* amorphous HfO2 with 6.7 OH per nm², full inhibitor layer of butanoic acid (bound by nPrCOOH + OH* → C4H7O2* + H2O), 1.19 nm² cell, 5.0 molecules per nm²: r²SCAN+rVV10 (remark: one patch of a glass that a learned potential made) diameter of the largest gap after removing the most weakly bound molecule 3.1 Å, surface coverage θ from the molecules' van der Waals radii 0.97, maximum pinhole diameter 0.7 Å, mean height of the topmost atoms of the molecules above the surface 4.4 Å
* F at the Σ3 (111)[1-10] symmetric tilt grain boundary in bcc Mo, most stable site, one solute atom per 0.69 nm²: r2SCAN solute-to-nearest-Mo distance for the F solute 2.21 Å, Bader charge on the F solute atom -0.81 e, site volume of the F solute from Voronoi tessellation 12.4 Å³
* bare Al(111), F atom (bonded to 2 Al of the surface) of the adsorbed product of the step MoF6 → MoF5* + F*, coverage 0.91 per nm²: RPBE ΔSCF on r²SCAN+rVV10 geometries (remark: its lab check passed, but had no case like this; the product may have lower forms) Fermi-referenced F 1s XPS binding energy calibrated to a single measured peak 685.92 eV
* CuAl2 (I4/mcm), In on Al's site: r²SCAN + defect scattering theory (remark: not checked against measurements) direction-averaged residual resistivity per atomic percent in the dilute limit 0.581 μΩ cm per at.%, dρ_0,a/dc (c → 0) 0.625 μΩ cm per at.%, Δρ0,c per at.% in the dilute limit 0.492 μΩ cm per at.%
* amorphous form of InGaZnO4, In atom (neighbours O at 2.05, 2.09, 2.24 and 2.34 Å; H at 1.75 Å; nearest metal In at 3.17 Å; 1.75 Å from the defect) at an O vacancy holding two H (charge 0; as two H on metals; the missing O was bonded to 2 In and 1 Zn; nearest metals In at 2.0 Å, In at 2.4 Å, Zn at 3.2 Å, Ga at 3.3 Å and Ga at 3.6 Å): LAK ΔSCF on r²SCAN geometries (remark: not checked against measurements; a learned potential made the glass) In 3d BE shift vs. mean In BE of the defect-free film 0.24 eV
* an adlayer of atomic Si on Si-terminated TaSi2(10-12), 1.53 nm² cell: RPBE//rev-vdW-DF2 (remark: not checked against measurements; the surface itself rearranges; at best metastable in rev-vdW-DF2) integral formation energy per adsorbate at 15.7 nm⁻², SiH4(g)/H2(g) references 0.14 eV
* amorphous oxide with a metal composition of In:Ga:Zn = 2:1:3, O atom (bonded to 2 In and 2 Zn; 3.35 Å from the defect) at interstitial H (charge -1; as H on metal; nearest metals Ga at 1.6 Å, Ga at 2.0 Å, Zn at 2.6 Å, Zn at 3.1 Å and In at 3.3 Å): r2SCAN (remark: not checked against measurements; a learned potential made the glass; usually not the lowest form at this charge; without the cell's charged background, about 0.2 eV higher per unit of positive charge; with the core hole its sign may differ) initial-state O 1s core-level shift (CLS) from the mean O binding energy in the defect-free film -0.06 eV, defect-induced initial-state shift in the O 1s binding energy of the same atom 0.16 eV
* clean cobalt (0001) surface, reaction C4H9S* → C4H8 + SH* at a full inhibitor layer of butanethiol (bound by BuSH → C4H9S* + ½ H2; 6.1 per nm²), supercell area of 1.47 nm²: r²SCAN+rVV10 H–S separation at the saddle point for the bond that forms 1.64 Å, dTS(S–C) of the bond cleaved in the reaction 3.56 Å, dTS(C–H) of the bond cleaved in the reaction 1.31 Å, minimum possible magnitude of the transition state's imaginary frequency 1611 cm^-1
* reaction Ti(CH3CH(CH3)O)4(NH3)* → Ti(CH3CH(CH3)O)4* + NH3* on N/Ti-terminated TiN(100): harmonic transition-state theory on r²SCAN+rVV10//rev-vdW-DF2 (remark: the same calculation in rev-vdW-DF2 missed its lab check on barriers; no saddle was found on the path) 200 °C forward rate constant, log10(k/s⁻¹) 12.1, 300 °C forward rate constant, log10(k/s⁻¹) 13.0, 400 °C forward rate constant, log10(k/s⁻¹) 13.1, log10(k_rev/s⁻¹) at 300 °C, per site at unit coverages 8.9
* carbon (Fd-3m), substitutional Cl, charge 0, spin 3/2, about C2v symmetry, nucleus: Cl with 4 C at 1.72 to 2.05 Å, part of the defect, 2.05 Å from the atom with the most spin: PBEsol on HSE06 geometries (remark: the ground state is unsure; the isotropic part lacks core polarization; in a test radical the isotropic part was over 25% off the all-electron value) ³⁵Cl isotropic HFCC 342 MHz, anisotropic ³⁵Cl hyperfine parameter b (A∥ = a + 2b) -13.9 MHz
* amorphous Al2O3 with 7.2 OH per nm², surface O atom (bonded to H and Al, and to Al of the adsorbate; 0.1 Å below the adsorbate-free surface's top heavy atom) beside intact adsorbed AlMe2Cl, coverage 0.90 per nm²: r²SCAN ΔSCF on r²SCAN+rVV10 geometries (remark: its lab check passed, but had no case like this; one small patch, and a learned potential made the glass; the surface is metastable, as it has a lower form; a bond of the surface opens) O 1s core ionization energy (relative to the vacuum level of the surface with no adsorbate, calibrated using one experimental peak) 538.12 eV, oxygen 1s core-electron binding energy shift (ΔCEBE) from the same level in the substrate 2.09 eV, O 1s core-level shift excluding final-state screening, relative to the same line of the substrate 1.19 eV, final-state relaxation term in BE(O 1s) − BE(substrate O 1s) 0.90 eV
* amorphous InZnO_x (In/Zn = 1/3), O atom (bonded to 1 In and 3 Zn; 3.53 Å from the defect) at interstitial H (charge +1; as a hydroxyl; nearest metals Zn at 2.1 Å, Zn at 2.4 Å, In at 2.6 Å, In at 2.7 Å and Zn at 2.7 Å): HSE06 on r²SCAN geometries (remark: such values missed their lab check; a learned potential made the glass; includes a lasting rearrangement of the glass; the sign means little, as η is near 1) ¹⁷O quadrupolar coupling constant C_Q -1.70 MHz